DFT results

| formula | space group | case | theory | result |
|---|---|---|---|---|
| monoclinic Ga6 In1 N4 Sb3 | Cm | - | GGA-PBEsol | average volume per atom 18.1 A^3/atom |
| orthorhombic Bi1 O3 Sc1 | Pnma | (100) slab, 5.8 Å thick layer | GGA-PBEsol | calculated Eg^dir 2.802 eV |